1. Hg16Be16OTe31 (C2): HSEsol calculated band gap including spin-orbit coupling 1.52 eV, density 7.04 g/cm3, energy relative to competing phases 63 meV/atom
2. HfGe (Cmcm): r²SCAN average surface energy of the equilibrium crystal shape 1.113 J/m², Wulff area ratio A_{hkl}/A_total for the dominant form 74 %, equilibrium crystal shape (ECS) flatness 1.02, elongation of the crystal's equilibrium form 1.01, equilibrium morphology sphericity 0.86, formation energy of a 5-nanometer particle -0.495 eV per atom
3. CuSi₂₆C₂₇ (F4̄3m): r²SCAN density 3.31 g/cm3, energy relative to competing phases 84 meV/atom, cohesive energy E_c 6.33 eV per atom
4. triclinic magnesium pyroborate: r²SCAN elongation of the crystal's equilibrium form 1.26, equilibrium crystal shape (ECS) flatness 1.58, Wulff area ratio A_{hkl}/A_total for the dominant form 44 %, average surface energy of the equilibrium crystal shape 0.814 J/m², formation energy of a 5-nanometer particle -2.777 eV per atom, equilibrium morphology sphericity 0.79